Simulation summary

hybrid DFT (HSE06) gives H interstitial near the interface between HfO2 and In-terminated InAs(001) (0.8 Å into the amorphous HfO2 from interface 1, the upper cation-terminated (001) face of InAs against HfO2, bonded to 1 O at charge +1, bonded to 1 Hf + 1 In at charge -1) (remark: one site in one model) a net spin moment (charge state +1) of 0.00 μB, a length of the H atom's shortest bond, to O (charge state +1) of 0.963 Å and an intrinsic atomic orbital (IAO) charge of the H atom (charge state +1) of 0.39 e.
DFT-PBEsol predicts that a single Si adatom on the Ir(110) surface (remark: the same calculation in r2SCAN+rVV10 missed its lab check on barriers; a lower route may have been missed) has a hopping diffusion barrier in the second easiest direction of 1.218 eV.
PBEsol + non-self-consistent spin-orbit coupling on rescaled r2SCAN geometries predicts that a free-standing 0.64 nm thick (110) film of HfN (space group #225) (4 atomic layers, 300 K, current along [001]) (remark: not checked against measurements; functionals differ widely on its moments; very sensitive to the Fermi level; run without spin, though it may be magnetic) has a ballistic conductance per width (Fermi level shifted by -0.2 eV) of 4.00 G₀/nm, a ballistic conductance per width (Fermi level shifted by -0.1 eV) of 3.60 G₀/nm, a ballistic conductance per width (Fermi level shifted by +0.1 eV) of 5.67 G₀/nm and a ballistic conductance per width (Fermi level shifted by +0.2 eV) of 6.22 G₀/nm.
rev-vdW-DF2 predicts that Al(N(CH3)2)I adsorbed on Al/Cu-terminated η2-CuAl(001) (axes b < c < a) has a shortest bond from adsorbate Al to surface Cu of 2.57 Å, a shortest bond from adsorbate Al to surface Al of 2.66 Å, a shortest bond from adsorbate N to surface Al of 2.00 Å, a Al-N bond length within the adsorbate of 1.97 Å, a C-N bond length within the adsorbate of 1.49 Å and a Al-I bond length within the adsorbate of 2.56 Å.
DFT (r2SCAN) predicts that an O atom (bonded to 1 In and 2 Ga; 3.37 Å from the defect) at interstitial H (charge +1; as a hydroxyl; nearest metals Ga at 2.4 Å, Zn at 2.5 Å, In at 2.9 Å, Zn at 3.0 Å and Ga at 3.3 Å) in amorphous InGaZnO4 (cooled at 3 K/ps) (remark: such values missed their lab check; a learned potential made the glass) has a quadrupole coupling C_Q of ¹⁷O of -4.13 MHz and a field-gradient asymmetry η of 0.82.
LAK on r2SCAN geometries predicts that an O atom (bonded to 3 Ga; 2.88 Å from the defect) at interstitial H (charge -1; as H on metal; nearest metals Ga at 1.7 Å, In at 1.8 Å, Ga at 2.3 Å, In at 2.8 Å and Ga at 3.6 Å) in amorphous indium-gallium oxide (1:5 In:Ga) (remark: such values missed their lab check; a learned potential made the glass; usually not the lowest form at this charge) has a quadrupole coupling C_Q of ¹⁷O of 2.93 MHz.
LAK on r2SCAN geometries gives a Ga atom (bonded to 4 O at 1.80 to 1.89 Å) in amorphous In-Ga-Zn-O (In:Ga:Zn = 1:4:1) (defect-free, quenched sample 5) (remark: such values missed their lab check; a learned potential made the glass; the sign means little, as η is near 1) a quadrupole coupling C_Q of ⁷¹Ga of 19.5 MHz.
r2SCAN with semicore states gives a Ga atom (bonded to 4 O at 1.80 to 1.90 Å) in amorphous In-Ga-Zn-O (In:Ga:Zn = 3:2:1) (defect-free, quenched sample 7) (remark: such values missed their lab check; a learned potential made the glass) a quadrupole coupling C_Q of ⁷¹Ga of 20.0 MHz.
DD-PBE0 on HSE06 geometries predicts that interstitial Mo in 4H-SiC (space group P63mc) (4H polytype, charge +1, spin 1/2, about C3v symmetry, nucleus: Si with 4 C at 1.88 to 1.89 Å, 3.67 Å from the atom with the most spin, mean of 3 alike) (remark: the isotropic part lacks core polarization) has an isotropic ²⁹Si hyperfine coupling a of -10.2 MHz and an axial ²⁹Si hyperfine coupling b (A∥ = a + 2b) of -1.20 MHz.
DFT (r2SCAN) predicts that a Ta atom (bonded to 1 O at 2.03 Å and 4 N at 2.15 to 2.27 Å; 2.3 Å from the defect's centre; in the electrode's outer plane) at an N vacancy (in the electrode's outer plane) in a stack of amorphous Al2O3 sandwiched between TaN(001) electrodes with 4.8 additional O atoms/nm² (remark: one small model of the interface; the stack has a lower, rebuilt form) has a Bader charge of Ta (ground state) of 1.80 e.
ωB97M-V//ωB97X-D3(BJ) predicts that the gas-phase oxidative addition of SiHCl3 to Rh(CH2CHCH2)(CO)2 to form RhH(CH2CHCH2)(SiCl3)(CO)2 (remark: this method missed its lab check on activation energies) has an activation enthalpy at 298 K (from separated reactants, singlet path) of -1.6 kJ/mol.
HSE06 on r2SCAN geometries predicts that a Ga atom (bonded to 4 O; 3.62 Å from the defect) at an O vacancy (charge 0; the missing O was bonded to 3 Ga; nearest metals Ga at 1.4 Å, Ga at 1.7 Å, Ga at 2.3 Å, Ga at 3.0 Å and Ga at 3.6 Å) in a-Ga2O3 (remark: such values missed their lab check; a learned potential made the glass) has a quadrupole coupling C_Q of ⁷¹Ga of -21.7 MHz.
HSE06 on r2SCAN+rVV10 geometries predicts that Sr-Ta co-doped m-HfO2 (P21/c), 3.12 cat% Sr and 6.25 cat% Ta (stress-free, one quasi-random Hf29Ta2SrO64 cell) (remark: not checked against measurements) has an energy relative to the polar Pca21 phase of -62.5 meV per formula unit.
r2SCAN+rVV10 predicts that the reaction CCl4(g) → CCl3* + Cl* (dissociative adsorption; CCl3 goes to the As atom and Cl to the Ga atom) at two top atoms that face each other across a trough (bare Ga and bare As) on clean GaAs (110) (1.35 nm² cell) (remark: not checked against measurements) has an adsorption energy before reaction (negative if bound) of -0.45 eV and a reaction energy (from the separated reactants to the product) of -1.52 eV.
DD-r2SCAN predicts that carbon incorporated on the lanthanum sublattice in hexagonal La2O3 (net spin 2 μB at charge +3 and 1 μB at charge +2) (remark: the same atoms are lower as another defect; the host also self-traps holes; such barriers missed their lab check, and real ones can be far lower) has a classical capture barrier from the configuration-coordinate curves (hole capture at charge +2) of 0.00 eV and a Marcus capture barrier (hole capture at charge +2) of 0.01 eV.
r2SCAN+rVV10 gives a Si atom (in ClH2Si; bonded to 2 H and Cl, and to 4 Cu of the surface) of the adsorbed product of the step SiH2Cl2 → SiH2Cl* + Cl* on bare Cu(100) slab (coverage 0.99 per nm²) (remark: the product may have lower forms) a bond length Si-H of 1.62 Å, a bond length Si-Cl of 2.07 Å, a shortest bond length Si-Cu (to the surface) of 2.37 Å, a longest bond length Si-Cu (to the surface) of 2.41 Å and a height above the adsorbate-free surface's top heavy atom of 1.6 Å.
DFT (r2SCAN) gives dissolved Pd in TiC (space group Fm-3m) (rich limits set by the pure elements or spontaneous vacancies, ignoring other compounds) (remark: this method missed its lab check) an equilibrium activation energy of diffusion by C vacancies, from its most stable site (Ti-rich) of 2.66 eV and an equilibrium activation energy of diffusion by C vacancies, from its most stable site (C-rich) of 4.85 eV.
DFT (r2SCAN) gives O vacancy close to the Ge(001)/Al2O3 interface (0.4 Å into the amorphous Al2O3 from interface 1, the upper (001) face of Ge against Al2O3, at a site bonded to 1 Al + 2 Ge) (remark: one site in one model; one charge is only metastable; includes a wider rearrangement of the stack; the carrier is trapped on other atoms nearby; its rebonding leaves an atom further out short of a bond; not converged with the cell's size; the same calculation in HSE06 missed its lab check) a transition level above valence band of Ge (0/-1) of 0.71 eV and a transition level above valence band of Ge (0/-2) of 0.56 eV.
HSE06 on r2SCAN geometries gives an O atom (bonded to 3 In and 1 Zn; 3.21 Å from the defect) at an O vacancy (charge 0; the missing O was bonded to 3 In and 1 Zn; nearest metals In at 2.1 Å, In at 2.1 Å, Zn at 2.6 Å, In at 2.9 Å and Zn at 3.7 Å) in amorphous In-Ga-Zn-O (In:Ga:Zn = 10:1:1) (remark: such values missed their lab check; a learned potential made the glass) a quadrupole coupling C_Q of ¹⁷O of 3.28 MHz.
DFT (r2SCAN) gives amorphous Ga2O3 with one added Ir atom (charge +2, mean over cells' lowest sites) (remark: this method missed its lab check; a learned potential made the glass; charge or spin leaves the guest in some cells) a distance from Ir to its nearest atom of 1.96 Å.
r2SCAN-D4//ωB97X-D3(BJ) predicts that the gas-phase protolysis Si(CH3)2(N(CH3)2)(OH) + H2O → Si(CH3)(N(CH3)2)(OH)2 + CH4 has a reaction enthalpy at 298 K of -120.2 kJ/mol.
DFT (r2SCAN) predicts that wurtzite ZnO co-doped with Li (25% of cation sites) and In (25% of cation sites) (stress-free, one quasi-random Zn24Li12In12O48 cell, uniform polarization reversal through the layered hexagonal structure) (remark: not checked against measurements) has a switching barrier of 44.9 meV per formula unit, an energy of the reversed state relative to the start, with the dopants left in place of 2.7 meV per formula unit and a spontaneous polarization (half the charge switched along c) of 69.4 μC/cm².
binary-encounter-Bethe (BEB) theory on G0W0 levels//ωB97X-D3(BJ) gives gaseous InBr3(NCMe) (name: (acetonitrile)tribromoindium) (remark: this method missed its lab check) a peak total electron-impact ionization cross section of 23.5 Å².
DFT (r2SCAN) predicts that a nitrogen interstitial defect next to a niobium vacancy in Al3Nb (space group #139) (D022 structure) has a relaxation volume (256-site supercell) of -0.4 Å³, a distance from the defect atom to the nearest Al atom of 1.94 Å, a distance from the N defect atom to the center of the vacant site of 1.78 Å and a Bader charge of the N defect atom of -2.73 e.